First-principles data

compound	symmetry	theory	magnetization M [μ_B/atom]
NiZnCu2Te4	I-42m	r²SCAN+rVV10	0.00